| formula | space group | case | functional | computed bandgap energy [eV] |
|---|---|---|---|---|
| Pb3SnSSe3 | Cm | (010) surface, 4.2 Å film | HSE | 2.05 |